| Crystal | Symmetry | System | Method | Remark | Result |
|---|---|---|---|---|---|
| silicon carbide (SiC) | P6<sub>3</sub>mc, No. 186 | Se_Si substitutional defect at a (0001) double Shockley SF (DSSF) with (6,2) stacking, 4H polytype, Zhdanov numbers counted towards the Si face, charge 0 | PBEsol on rescaled r2SCAN geometries (VASP) | not checked against measurements; a lower structure may be missing | stacking-fault segregation energy (site closest to the fault plane, bulk k-site reference, negative if favorable) 0.053 eV; segregation energy (on the site near the fault that is lowest in r2SCAN, but not in this method, negative if bound, from the bulk's cubic site) 0.069 eV |
| one Ta_Ti substitutional defect at 0.2 Å depth under the TiN(100) surface | - | - | r2SCAN+rVV10 on rescaled rev-vdW-DF2 geometries | the same calculation in rev-vdW-DF2 missed its lab check on pure metals; reference state: run without spin, though it may be magnetic | impurity segregation energy, E(this site) − E(same site type 4.2 Å deep) -0.27 eV |
| substitutional Nb on the Si site 0.6 Å below the Ni-terminated δ-Ni<sub>2</sub>Si(100) surface | - | axes b < a < c | rev-vdW-DF2 | this method missed its lab check on pure metals; reference state: metastable, as a structure with a displaced host atom lies lower | impurity segregation energy, E(this site) − E(same site type 3.5 Å deep) -0.01 eV |
| platinum (Pt) | Fm-3m, No. 225 | Cr_Pt at the (111) CTB | PBEsol on r2SCAN geometries | not checked against measurements | segregation energy at the site closest to the fault plane (negative = bound) 0.040 eV; segregation energy at the lowest-energy site near the fault (negative = bound) -0.026 eV |
| Ir in place of one Si atom 3.0 Å below the Co/Si-terminated CoSi(100) surface | - | - | rev-vdW-DF2 | this method missed its lab check on pure metals | impurity segregation energy, E(this site) − E(same site type 4.4 Å deep) -0.09 eV |
| germanium (Ge) | P6<sub>3</sub>/mmc, No. 194 | Li interstitial at the I3 (T2) stacking fault on (0001), charge +1 | HSE06 on r2SCAN geometries (VASP) | not checked against measurements | energy of segregation to the preferred site within or next to the fault (negative when segregation is favored) 0.024 eV |
| N-terminated ε-TaN(10-11) surface with one N atom of its top plane replaced by Ta | - | Ta relaxes off the site | RPBE on rescaled rev-vdW-DF2 geometries | the same calculation in rev-vdW-DF2 missed its lab check on pure metals; reference state: metastable, as a structure with a displaced host atom lies over 1 eV lower | impurity segregation energy, E(this site) − E(same site type 4.8 Å deep) -5.90 eV |